{"compound": "ruthenium monoaluminide", "space_group": "Pm-3m", "system": "(5 4 -1) facet, unreconstructed (110) vicinal", "method": "r2SCAN+rVV10 on rescaled PBEsol geometries", "remark": "not checked against measurements; run without spin, though a magnetic state lies lower", "work function Φ [eV]": 4.8}
{"compound": "the reaction Al(CH3CH(CH2)CH3)2(CH3)* → Al(CH3CH(CH2)CH3)2* + CH3* on Al-terminated γ-TiAl(110)", "method": "harmonic transition-state theory on r2SCAN+rVV10//rev-vdW-DF2", "remark": "the same calculation in rev-vdW-DF2 missed its lab check on barriers; the slab's lower magnetic state isn't used", "log10 of the rate constant of the forward reaction in s⁻¹ at 200 °C": 12.6, "log10 of the rate constant of the forward reaction in s⁻¹ at 300 °C": 12.6, "log10 of the rate constant of the forward reaction in s⁻¹ at 400 °C": 12.6, "log10 kb (s⁻¹ per site, unit coverages) at 300 °C": 10.7, "log10 γ at 300 °C, γ = reaction probability per gas-surface collision": 0.0}
{"compound": "Si-alloyed anatase TiO2 with 1 Si on the Ti sublattice per 8 formula units", "system": "(101) film at -2% biaxial strain, space group Cm, the ideal anatase cell's axes", "method": "LDA", "remark": "the same calculation in PBEsol on the r2SCAN+rVV10 structure missed its lab check", "a-axis high-frequency permittivity ε∞": 6.27, "high-frequency dielectric constant along b": 6.47, "electronic (ion-clamped) permittivity along c": 5.97}
{"compound": "rutile germanium oxide", "space_group": "P4_2/mnm", "system": "niobium incorporated on the germanium sublattice, charge +1, atom: O with 2 Ge at 1.89 Å and 1 Nb at 1.97 Å, 2.0 Å from the defect", "method": "PBEsol ΔSCF on r2SCAN geometries", "remark": "such values missed their lab check", "O 1s core-level binding energy shift from the defect-free crystal [eV]": 0.41}
{"compound": "splitting of Si(CH3)2F–OSiH3 (a cluster mimicking low-k organosilica) at the Si–O bond by F⁻ in water", "system": "with 3 extra explicit water molecules and 1 M etchant, via an associative route", "method": "DLPNO-CCSD(T)/CBS//B3LYP-D4 plus ωB97M-V/SMD solvation", "remark": "this method missed its lab check", "ΔG‡(25 °C, largest rise from reactants or any earlier minimum) [kJ mol⁻¹]": 76.3, "log10 of the pseudo-first-order Eyring rate constant per bond in s⁻¹ at 25 °C and 1 mol/L etchant": -0.6}
{"compound": "gaseous Si(nPr)", "system": "name: propylsilicon", "method": "binary-encounter-Bethe (BEB) theory on Hartree-Fock orbitals with an ωB97M-V threshold", "remark": "not checked against measurements", "rate coefficient for ionization by electron impact (Maxwell–Boltzmann distribution, k_BT_e = 2 eV) [m³/s]": 1.1e-15, "rate coefficient for ionization by electron impact (Maxwell–Boltzmann distribution, k_BT_e = 3 eV) [m³/s]": 5.6e-15, "rate coefficient for ionization by electron impact (Maxwell–Boltzmann distribution, k_BT_e = 5 eV) [m³/s]": 2.5e-14, "rate coefficient for ionization by electron impact (Maxwell–Boltzmann distribution, k_BT_e = 10 eV) [m³/s]": 1e-13}
{"compound": "reaction of the OH⁻ ion with GeH(SiH3)(OH)-H (a cluster model of SiGe) in water that breaks the Ge-H bond", "system": "with 3 extra explicit water molecules and 1 M etchant, via an associative route", "method": "ωB97M-V/SMD//B3LYP-D4", "remark": "this method missed its lab check; rough, as its top isn't a saddle; ωB97M-V's barriers for Ge and SiGe are far above those from measured etch rates", "gas-phase electronic term ΔE‡_gas of the Gibbs energy of activation at 25 °C [kJ mol⁻¹]": 9.6, "continuum solvation correction ΔΔG_solv to the free-energy barrier at 25 °C [kJ mol⁻¹]": 29.2, "ZPE contribution to ΔG‡ at 25 °C [kJ mol⁻¹]": 4.9, "thermal enthalpy contribution to ΔG‡ at 25 °C [kJ mol⁻¹]": -3.3, "entropy term (-TΔS) of the free energy barrier at 25 °C [kJ mol⁻¹]": 59.2}
{"compound": "amorphous SiOₓ with x = 1.75 (modelled as Si40O70)", "system": "reaction Si-O + HF → Si-F + H-O of one molecule with one Si-O bond, at one 1.62 Å bond picked as typical, with the attacked Si bonded to 4 O, and the leaving O to 2 Si at an angle of 135° to the bond, with the molecule beside it, before it reacts", "method": "r2SCAN+rVV10", "remark": "the glass is a bond-switching model", "q_Bader(attacked Si) [e]": 3.27, "Bader charge on the leaving O atom [e]": -1.62, "Bader charge of the molecule-derived F [e]": -0.80, "net Bader charge on the transferring H [e]": 0.76}